{"formula": "La2Si2O7 in non-crystalline form", "case": "one H2O molecule, lowest-energy interstitial site of one cell, centre 2.52 Å from the nearest pristine host atom, shortest contact with the host H···O 1.66 Å", "xc": "r²SCAN+rVV10", "remark": "not checked against measurements; a learned potential made the glass; for the intact gas, which may also react with the glass", "dissolution energy (referenced to the free gas, negative if favorable) [eV]": -1.13, "zero-point energy correction to the solution energy [eV]": 0.12}
{"formula": "oxygen as an impurity at the asymmetrical 52.2° (3 -4 0)//(2 -11 10) boundary (Σ = 75) in NiAl with the CsCl structure", "case": "lowest-energy structure located, 4.88 solutes per nm²", "xc": "PBEsol", "remark": "not checked against measurements; the solute changed the boundary's structure; counted from an added atom in the bulk, though it's lower there on a host's site; a lower structure may exist", "segregation energy from an interstitial site in bulk NiAl (negative if bound) (mean per solute atom) [eV]": -2.76}
{"formula": "Mo(110)/a-Al2O3/Mo(110) stack with 6.2 extra O atoms per nm²", "case": "O atom (bonded to 3 Mo at 2.07 to 2.18 Å; 3.3 Å from the defect's centre; 1.3 Å outside the electrode's outer plane) at Ti on Al's site (2.3 Å into the amorphous Al2O3 from the electrode's outer plane) in a stack", "xc": "r²SCAN ΔSCF", "remark": "atoms' shifts narrowly missed their lab check; one small model of the interface; the stack has a lower, rebuilt form; includes a wider rearrangement of the stack; atoms move off their sites; the shift's zero is unsure by a few tenths of an eV", "ΔEB(O 1s) relative to the mean EB 3 to 5.5 Å from the metal in amorphous Al2O3 without the defect [eV]": -1.57}
{"formula": "reaction Ir(C2H4)2(acac)* → Ir(C2H4)(acac)* + C2H4* on Ir(111) precovered with 5.0 C2H5 per nm²", "case": "1.61 nm² cell, acac: acetylacetonate", "xc": "rev-vdW-DF2", "remark": "this method missed its lab check on clean surfaces' barriers; DFT didn't follow the whole path", "activation energy from the adsorbed reactant [eV]": 1.98}
{"formula": "Ge(111), with one H on each top Ge atom", "case": "gain peak (mostly the antisymmetric C-H stretch of CH3 bonded to N) in the infrared difference spectrum (after less before, reacting groups only, field normal to the surface, 20 cm-1 line width) of the step Ge-H* + Hf(NMe2)4 → Ge-Hf(NMe2)3* + HNMe2, 1.2 nm² cell", "xc": "r²SCAN+rVV10", "remark": "not checked against measurements; the product may have lower forms", "gain in integrated IR intensity per cell, taken as that of one line of matching height [km/mol]": 110}
{"formula": "In-Zn-O in the amorphous phase (In:Zn at. ratio 1:5)", "case": "Zn atom (bonded to 4 O; 3.70 Å from the defect) (the lower in coupling of 2 such) at an O vacancy with one H 2.3 Å away (charge -1; as H on metal; the missing O was bonded to 1 In and 4 Zn; the metals nearest to the vacant site are Zn at 1.5 Å, Zn at 1.7 Å, Zn at 2.0 Å, Zn at 2.4 Å and In at 2.4 Å)", "xc": "r²SCAN", "remark": "such values missed their lab check; a learned potential made the glass; it may ionize in a larger cell; metals trap two of the electrons, and in HSE06 such forms are almost never as stable as charge +1", "⁶⁷Zn C_Q [MHz]": -22.1, "asymmetry ηQ of the quadrupole coupling tensor": 0.15}
{"formula": "Ga-Zn-O in the amorphous phase (Ga:Zn at. ratio 1:1)", "case": "O atom (bonded to 1 Ga and 2 Zn; 3.15 Å from the defect) at an O vacancy (charge 0; the missing O was bonded to 2 Ga and 1 Zn; nearest metals Zn at 1.4 Å, Ga at 1.7 Å, Ga at 3.0 Å, Ga at 3.1 Å and Ga at 3.4 Å)", "xc": "HSE06 on r²SCAN geometries", "remark": "such values missed their lab check; a learned potential made the glass; the sign means little, as η is near 1", "C_Q(¹⁷O) [MHz]": -4.07}
{"formula": "gaseous Zr(NCO)(NMe2)3", "case": "name: tris(dimethylamido)(isocyanato)zirconium", "xc": "binary-encounter-Bethe (BEB) theory on Hartree-Fock orbitals with an ωB97M-V threshold", "remark": "not checked against measurements", "k_ion (Maxwellian electrons, kBT = 2 eV) [m³/s]": 1.2e-15, "k_ion (Maxwellian electrons, kBT = 3 eV) [m³/s]": 7.5e-15, "k_ion (Maxwellian electrons, kBT = 5 eV) [m³/s]": 4.2e-14, "k_ion (Maxwellian electrons, kBT = 10 eV) [m³/s]": 2.1e-13}
{"formula": "NH2/H-terminated AlN(10-10) (NH2 on every top Al, H on every top N) with 8.6 HF nm⁻² adsorbed", "case": "removal of one surface atom as AlF3(g), 0.93 nm² surface cell", "xc": "r²SCAN+rVV10", "remark": "not checked against measurements; a rebuilt layer, which a real surface needn't reach; an upper bound", "removal energy of the most easily removed site found, with surface species providing any ligands [eV]": 4.64}
{"formula": "amorphous multicomponent oxide with In, Ga and Zn cations in a mole ratio of 1:1:2", "case": "O atom (bonded to 1 In, 1 Ga and 2 Zn at 1.79 to 2.39 Å), defect-free quenched configuration #7", "xc": "LAK on r²SCAN geometries", "remark": "such values missed their lab check; a learned potential made the glass", "C_Q(¹⁷O) [MHz]": 2.91}
{"formula": "In-Ga-O in the amorphous phase (In:Ga at. ratio 1:5)", "case": "Ga atom (bonded to 6 O; 2.92 Å from the defect) at interstitial H (charge -1; as H on metal; nearest metals Ga at 1.6 Å, Ga at 1.9 Å, Ga at 2.6 Å, Ga at 2.9 Å and Ga at 3.0 Å)", "xc": "LAK on r²SCAN geometries", "remark": "such values missed their lab check; a learned potential made the glass; usually not the lowest form at this charge; the sign means little, as η is near 1", "NQCC C_Q for Ga-71 [MHz]": 4.2}
{"formula": "4H-SiC", "sg": "P63mc", "case": "S on C's site next to interstitial C, 4H polytype, charge +1, spin 1/2, on the hexagonal site of C, about C1 symmetry, nucleus: C with 1 C at 1.42 Å and 2 Si at 1.73 to 1.97 Å, part of the defect and with the most spin", "xc": "PBEsol on HSE06 geometries", "A_iso(¹³C) [MHz]": 28.1, "b(¹³C) (where A∥ = a + 2b) [MHz]": 41.2, "net spin within the atom's Voronoi cell [electrons]": 0.453}
{"formula": "adsorbate-free cubic-phase TaN(100) with structural distortion", "case": "F atom (bonded to C, and to Ta of the surface) of intact adsorbed CHF3, adsorbed at an areal density of 0.65/nm²", "xc": "r²SCAN+rVV10", "remark": "the thin slab distorts; the surface is metastable, as it has a lower form", "bond distance R(F–C) [Å]": 1.38, "F(adsorbate)-Ta(surface) bond distance [Å]": 2.47, "height z (z = 0 at the top heavy atom of the adsorbate-free surface) [Å]": 1.8}
{"formula": "reaction Pt(CH3)2(CO)2* → Pt(CH3)2(CO)* + CO* on Si-terminated PtSi(011) (axes b < a < c) precovered with 17.7 Pt per nm²", "case": "surface cell area 1.58 nm²", "xc": "rev-vdW-DF2", "remark": "this method missed its lab check on clean surfaces' barriers", "saddle-point energy with respect to the gaseous reactant [eV]": -2.39}
{"formula": "ordered PbZr0.5Ti0.5O3", "sg": "R3m", "case": "Er replacing Pb, 3a site, CN = 9 (O), d_avg = 2.77 Å", "xc": "r²SCAN", "nearest-neighbour Er–O distance, charge state +1 [Å]": 2.19, "erbium displacement from the lattice site in the +1 charge state [Å]": 0.45, "nearest-neighbour Er–O distance, charge state 0 [Å]": 2.20, "erbium displacement from the lattice site in the 0 charge state [Å]": 0.43}
{"formula": "cleavage of SiHCl3* into SiHCl2* + Cl* on a tetragonal MoSi2(112) slab terminated by Si and pre-covered by 2.4 (CH3)3CN per nm²", "case": "surface cell area 1.65 nm²", "xc": "harmonic transition-state theory on optB88-vdW//rev-vdW-DF2", "remark": "the same calculation in rev-vdW-DF2 missed its lab check on clean surfaces' barriers; the layer rearranges into a higher form than its reference, and a lower one may exist; the barrier may be too low, as DFT didn't follow the whole path", "log10 kb (s⁻¹ per site, unit coverages) at 300 °C": -8.3}
{"formula": "hydroxylated α-cristobalite SiO2(101) (single silanols, 4.9 OH/nm²)", "case": "reaction B-O-H* + AlMe3 → B-O-AlMe2* + CH4 (next cycle's ligand exchange; following O-H* + BCl3 → O-BCl2* + HCl and then O-BCl2* + H2O → O-BCl(OH)* + HCl and then O-BCl(OH)* + H2O → O-B(OH)2* + HCl; the grafted B is bonded to one O of the surface), 1.63 nm² supercell", "xc": "r²SCAN+rVV10", "ZPE(TS) − ZPE(adsorbed reactants) [eV]": -0.11, "vibrational zero-point contribution to the saddle-point energy relative to the reactants at infinite separation [eV]": -0.05, "zero-point correction to the adsorption energy of the unreacted molecule [eV]": 0.06}
{"formula": "gas-phase dissociative ionization e⁻ + CoEt(CO)4 → CoEt(CO)3⁺ + CO + 2 e⁻", "xc": "B2GP-PLYP-D3(BJ)//ωB97X-D3(BJ)", "remark": "not checked against measurements; the double hybrid and the other functionals disagree; spin-contaminated", "thermochemical threshold at 0 K [eV]": 9.75}
{"formula": "slab model of the tetragonal Hf0.5Zr0.5O2 (001) surface (P42/nmc, free-standing, 8 cation layers)", "case": "indices defined for lattice constants 3.6, 3.6, 5.2 Å, hafnium and zirconium occupying alternate planes, double-sided adsorption with 2 H2O per side in a 26 Å² cell", "xc": "PBEsol on r²SCAN+rVV10 geometries", "remark": "the same calculation in r2SCAN+rVV10 missed its lab check; it may have no barrier to the lower form; only metastable", "surface energy γ (mean of both faces, relative to the crystal and free H2O at 0 K) [J m⁻²]": -0.12, "energy of adsorption on the initially bare film, per H2O (negative when energetically favoured) [eV]": -1.213}
{"formula": "c-indium oxide", "case": "defect pair of a Mo dopant on an In site and the F interstitial (Mo(In)–F(i)), global-minimum configuration found for each charge state", "xc": "r²SCAN", "remark": "the supercell may bias an open shell's anisotropy; not checked against measurements", "minimum principal component of the elastic dipole tensor, charge state +1, Fermi level at the valence band maximum (positive for expansion) [eV]": -0.9, "middle eigenvalue of the elastic dipole tensor, charge state +1, EF at the valence band maximum (positive for lattice expansion) [eV]": 1.2, "most positive principal value of the elastic dipole tensor for charge state +1, Fermi level pinned at the VBM (positive for an expansive defect) [eV]": 4.7}
{"formula": "O migration toward the interior of NiSi at its Ni/Si-terminated (010) facet", "case": "axis convention b < a < c, the least-bound O of an adlayer with θ(O) = 5.2 nm⁻² (3 per cell), other O atoms remaining on the surface, hop from the preferred adsorption site to the preferred site 0–2.15 Å deep", "xc": "BEEF-vdW + harmonic transition-state theory on rescaled rev-vdW-DF2 geometries and vibrations", "remark": "not checked against measurements; a lower route may have been missed", "rate constant at 200 °C expressed as log₁₀(k/s⁻¹)": -10.6, "rate constant at 300 °C expressed as log₁₀(k/s⁻¹)": -6.5, "rate constant at 400 °C expressed as log₁₀(k/s⁻¹)": -3.6}
{"formula": "gas-phase proton-transfer reaction Ta(CH3)3(OH)Cl + H2O → Ta(CH3)3(OH)2 + HCl", "xc": "ωB97X-D3(BJ)", "Ta–Cl interatomic distance for the bond that reacts in the first reactant [Å]": 2.36, "Mayer bond order of the reacting Ta-Cl bond in the first reactant": 1.05, "Ta partial charge in the first reactant (Hirshfeld scheme) [e]": 0.72, "bond distance d(H–O) (reactant 2, reacting bond) [Å]": 0.96, "Mayer bond order of the second reactant's reacting hydrogen–oxygen bond": 1.00}
{"formula": "CH3CHOH adsorbed on Ru(0001) precovered with 2.9 tmm per nm²", "case": "1.02 nm² cell, tmm: trimethylenemethane", "xc": "RPBE//rev-vdW-DF2", "remark": "the same calculation in rev-vdW-DF2 missed its lab check on clean surfaces", "ΔEf (vs. CH4(g), H2O(g), H2(g)) [eV]": 4.12, "change in adsorbate binding energy from the clean surface (positive = weakened, negative = strengthened) [eV]": 1.65}
{"formula": "In-Zn-O in the amorphous phase (In:Zn at. ratio 5:1)", "case": "Zn atom (bonded to 4 O; 3.35 Å from the defect) at an O vacancy (charge 0; the missing O was bonded to 3 In and 1 Zn; nearest metals In at 2.0 Å, In at 2.2 Å, In at 2.5 Å, Zn at 3.3 Å and In at 3.5 Å)", "xc": "r²SCAN", "remark": "such values missed their lab check; a learned potential made the glass; it may ionize in a larger cell", "⁶⁷Zn C_Q [MHz]": 35.9, "asymmetry ηQ of the quadrupole coupling tensor": 0.42}